DFT results

crystal, space group, case, functional, result
C4H14MnN8O6 (121) surface, "P-1, No. 2", "top layer H, then H, O, H and CHNO2", r²SCAN+rVV10, surface energy σ 0.24 J/m2
chalcopyrite MgSiP2, -, "P vacancy (V_P), growth conditions giving the lowest defect formation energy", r²SCAN with HSE06 band edges, formation energy at the VBM for charge state +3 0.99 eV; formation energy at the VBM for charge state +2 1.28 eV; formation energy at the VBM for charge state +1 1.62 eV; formation energy at the VBM for charge state 0 2.75 eV; formation energy at the VBM for charge state -1 4.30 eV; formation energy at the VBM for charge state -2 7.13 eV
BaLaAuTeSe2, "Cmcm, No. 63", N substitutional on Te (N_Te), r²SCAN+rVV10 with HSE06 band edges, (0/−) acceptor level above the valence band 0.03 eV; (0/−) acceptor level below the conduction band 1.74 eV
BiFeIrO6, "P-31c, No. 163", -, r²SCAN, net spin moment 0.11 μB/atom